First-principles data

We ran MS-B86bl on tetragonal Mg1 Mn1 Se2 in P4/mmm, tetragonal (at 10 GPa) (remark: not the ground state) and found that its cell volume per atom is 18.2 Å3/atom.